Calculated properties

clean Si(001)-2×1, strained by −3.0% in its plane, reaction Sn (adatom) + Si (top layer) → Sn (top layer) + Si (adatom) (an adatom's exchange into the top layer), 2.22 nm² cell / HSE06-D3(BJ)//r2SCAN+rVV10 (remark: not checked against measurements) / energy of the products relative to the reactants 0.64 eV / ΔE to the best-site product found 0.28 eV
hcp Ru, interstitial O atom (O_i), in the lowest form on its migration path / DFT (PBEsol) (remark: this method missed its lab check) / V_rel 10.7 Å³
Ru_Mo in free-standing monolayer 2H-MoTe2 / r2SCAN+rVV10 with spin–orbit coupling (remark: such values missed their lab check) / charge-state transition level (+/2+) referenced to the VBM -0.42 eV / charge-state transition level (+/2+) under the CBM 1.45 eV / Fermi-level position of the +2/+1 charge-state transition, with the vacuum level as zero -5.36 eV / charge-state transition level (0/+) referenced to the VBM 0.26 eV / donor ionization energy (0/+) 0.78 eV / Fermi-level position of the +1/0 charge-state transition, with the vacuum level as zero -4.68 eV
Si(001)-(2×1)-H surface with the in-plane lattice strained +3.0% from its unstrained value, neutral Al atom on Si's site, 2.51 nm² cell / rev-vdW-DF2//r2SCAN+rVV10 (remark: r2SCAN+rVV10 missed its lab check) / segregation energy from layer 9 to the surface layer, negative if favorable 0.12 eV / E(layer 2) − E(layer 9) 0.02 eV / segregation energy to the 3rd atomic layer from the 9th, between the dimer rows (negative = energetically favored) -0.23 eV / energy change on moving the atom from the ninth to the third layer, beneath a dimer row 0.24 eV / ΔE(9→4) between dimer rows, negative when favorable -0.12 eV / segregation energy from the ninth to the fourth atomic layer (under a dimer row), negative if favourable 0.17 eV
PdBi (No. 194) / r2SCAN + Boltzmann transport (remark: this method missed its lab check) / electron mean free path in the a direction at 295 K, as the ρλ product over the electron-phonon resistivity 9.53 nm / phonon-limited electron mean free path at 295 K along the c axis, calculated as ρλ divided by the phonon-limited resistivity 8.93 nm / λ_e along a (current-weighted, T = 295 K) 9.85 nm / current-weighted electron mean free path along the c axis at 295 K 10.2 nm
gaseous InH3(C2H4), name: (ethylene)trihydridoindium / binary-encounter-Bethe (BEB) theory on Hartree-Fock orbitals with an ωB97M-V threshold (remark: not checked against measurements) / total ionisation cross section σ_ion for 100 eV electrons 10.2 Å² / total ionisation cross section σ_ion for 200 eV electrons 8.11 Å² / total ionisation cross section σ_ion for 500 eV electrons 4.85 Å² / total ionisation cross section σ_ion for 1000 eV electrons 2.98 Å²
B_C at a C dangling-bond site backed by three Si atoms near the SiO2/4H-SiC{0001} interface, 0.9 Å into the 4H-SiC from interface 2, the C face, (000-1), of 4H-SiC against SiO2 / HSE06 hybrid DFT (remark: one site in one model; this method missed its lab check) / Fermi contact coupling of 11B at the atom carrying the most spin, charge state -1 154.2 MHz
heavily tin-doped GaAs (F-43m, 1.4×10²¹ dopant atoms/cm³ on 6.25% of the gallium sites), periodic array of neutral dopants, at the undoped r2SCAN lattice, no spin-orbit coupling / TASK on r2SCAN geometries (remark: not checked against measurements) / conduction band energy at the L point with respect to the CBM in the pristine host 0.340 eV / change in L-valley energy upon doping, measured from the conduction band edge 0.015 eV